{"formula": "Mg3SiO4F2", "sg": "Pnma", "xc": "DFT (r2SCAN)", "average electron effective mass [mₑ]": 0.46}
{"formula": "TlFeBr2F", "sg": "P4/mmm", "xc": "r²SCAN+U", "average electron effective mass [mₑ]": 0.27}
{"formula": "SnIBr", "sg": "P3m1", "xc": "r²SCAN+rVV10", "average electron effective mass [mₑ]": 0.41}
{"formula": "GdPoCl", "sg": "P4/nmm", "xc": "r²SCAN+rVV10", "average electron effective mass [mₑ]": 0.55}
{"formula": "CaMgSi", "sg": "P-62m", "xc": "DFT (r2SCAN)", "average electron effective mass [mₑ]": 0.18}
{"formula": "ordered Am2Zr1.5Ti0.5O7", "sg": "R-3m", "xc": "DFT (r2SCAN)", "average electron effective mass [mₑ]": 10.00}
{"formula": "C12H17ClN2OS", "sg": "P-1", "xc": "r²SCAN+rVV10", "average electron effective mass [mₑ]": 18.00}
{"formula": "Na2BaFeV2O8", "sg": "C2/m", "xc": "r²SCAN+U", "average electron effective mass [mₑ]": 3.70}
{"formula": "RbSb3Se5", "sg": "Pnma", "xc": "r²SCAN+rVV10", "average electron effective mass [mₑ]": 0.35}
{"formula": "Mg(VO)4(PO4)4", "sg": "P1", "xc": "r²SCAN+U", "average electron effective mass [mₑ]": 3.00}
{"formula": "C22H36CdN6O10S4", "sg": "P-1", "xc": "r²SCAN+rVV10", "average electron effective mass [mₑ]": 5.30}
{"formula": "CsCaScBr6", "sg": "P312", "xc": "r²SCAN+rVV10", "average electron effective mass [mₑ]": 27.00}
{"formula": "ordered Cs0.5K0.5CoBr4", "sg": "P-1", "xc": "r²SCAN+U+rVV10", "average electron effective mass [mₑ]": 9.20}
{"formula": "Tb2GeTaN5", "sg": "Cmc21", "xc": "DFT (r2SCAN)", "average electron effective mass [mₑ]": 0.40}
{"formula": "Sr6YCr(BO3)6", "sg": "R-3", "xc": "r²SCAN+U", "average electron effective mass [mₑ]": 10.00}
{"formula": "AuAlTe2", "sg": "P42/m", "xc": "r²SCAN+rVV10", "average electron effective mass [mₑ]": 0.88}
{"formula": "Rb2SeCl4", "sg": "I4/mmm", "xc": "r²SCAN+rVV10", "average electron effective mass [mₑ]": 0.92}
{"formula": "C16H28Mg3N2O24", "sg": "P-1", "xc": "r²SCAN+rVV10", "average electron effective mass [mₑ]": 5.80}
{"formula": "Rb2TcBr6", "sg": "Fm-3m", "xc": "r²SCAN+rVV10", "average electron effective mass [mₑ]": 1.80}
{"formula": "CsMn4O8", "sg": "C2/m", "xc": "r²SCAN+U", "average electron effective mass [mₑ]": 2.40}
{"formula": "BaAg2HfF8", "sg": "P2/m", "xc": "DFT (r2SCAN)", "average electron effective mass [mₑ]": 0.60}
{"formula": "Li2PbTa2O7", "sg": "I4/mmm", "xc": "DFT (r2SCAN)", "average electron effective mass [mₑ]": 0.49}
{"formula": "ZnVO3", "sg": "Pnma", "xc": "r²SCAN+U", "average electron effective mass [mₑ]": 1.10}
{"formula": "Gd3CuSnS7", "sg": "P63", "xc": "DFT (r2SCAN)", "average electron effective mass [mₑ]": 1.10}
{"formula": "DyCoH6", "sg": "R-3m", "xc": "DFT (r2SCAN)", "average electron effective mass [mₑ]": 0.67}
{"formula": "RbPrCr2O8", "sg": "P-3m1", "xc": "DFT (r2SCAN)", "average electron effective mass [mₑ]": 2.20}
{"formula": "SrLa2Se4", "sg": "Cmcm", "xc": "r²SCAN+rVV10", "average electron effective mass [mₑ]": 0.70}
{"formula": "Ga2AmSe4", "sg": "Cccm", "xc": "r²SCAN+rVV10", "average electron effective mass [mₑ]": 0.33}
{"formula": "LaGeO3Cl", "sg": "C2/m", "xc": "DFT (r2SCAN)", "average electron effective mass [mₑ]": 0.79}
{"formula": "CaAl2F8", "sg": "C2/c", "xc": "DFT (r2SCAN)", "average electron effective mass [mₑ]": 0.59}
{"formula": "(ClO2)GeF5", "sg": "C2221", "xc": "r²SCAN+rVV10", "average electron effective mass [mₑ]": 17.00}
{"formula": "CaBi2S4", "sg": "Pnma", "xc": "r²SCAN+rVV10", "average electron effective mass [mₑ]": 0.65}